Calculated properties

V_O–H complex near the a-ZrO₂/a-Al₂O₃ interface, at a depth of 1.9 Å in amorphous Al₂O₃ from interface 1
functional: r²SCAN
remark: one site in one model; includes a wider rearrangement of the stack; not checked against measurements
binding energy (positive if bound) relative to interstitial H 4.7 Å into the amorphous Al2O3 (Fermi level at the CBM of amorphous ZrO2): 0.27 eV